Simulation summary

crystal, symmetry, functional, result
La6AsP3S2, C2/m, r2SCAN+rVV10, nearest neighbours (La–P) 2.97 Å; nearest neighbours (La–S) 3.01 Å; nearest neighbours (La–As) 3.03 Å
Cu2 H3 K1, Cmcm, r2SCAN, nearest neighbours (Cu–H) 1.66 Å; nearest neighbours (K–H) 3.05 Å
ScZrAg6, Pmm2, r2SCAN, nearest neighbours (Ag–Ag) 2.87 Å; nearest neighbours (Sc–Ag) 2.89 Å; nearest neighbours (Zr–Ag) 2.90 Å
F3 K1, P212121, r2SCAN, nearest neighbours (F–F) 1.69 Å; nearest neighbours (K–F) 2.63 Å
C3 Ti2 V2, C2/m, r2SCAN, nearest neighbours (V–C) 1.99 Å; nearest neighbours (Ti–C) 2.09 Å
Ac1 In1 O2 Se1, P21/m, r2SCAN, nearest neighbours (In–O) 2.09 Å; nearest neighbours (Ac–O) 2.46 Å; nearest neighbours (In–Se) 2.52 Å
Cr3 In1 Te3, P63/m, r2SCAN, nearest neighbours (Cr–Te) 2.75 Å; nearest neighbours (In–Te) 3.58 Å
Ag4 In9 Y11, Cmmm, r2SCAN, nearest neighbours (Y–Ag) 2.96 Å; nearest neighbours (Ag–In) 3.10 Å; nearest neighbours (Y–In) 3.23 Å
Al2 N1 Ta3, P4132, r2SCAN, nearest neighbours (Ta–N) 2.19 Å; nearest neighbours (Al–Al) 2.59 Å
Ca2 P1 Pd6, R-3m, r2SCAN, nearest neighbours (Pd–P) 2.30 Å; nearest neighbours (Ca–Pd) 2.95 Å
Ir1 Rh4 Ti1, Cmmm, r2SCAN, nearest neighbours (Ti–Rh) 2.68 Å; nearest neighbours (Rh–Ir) 2.69 Å; nearest neighbours (Rh–Rh) 2.70 Å
Mo6Co7, R-3m, r2SCAN, nearest neighbours (Co–Co) 2.36 Å; nearest neighbours (Mo–Mo) 2.41 Å; nearest neighbours (Mo–Co) 2.63 Å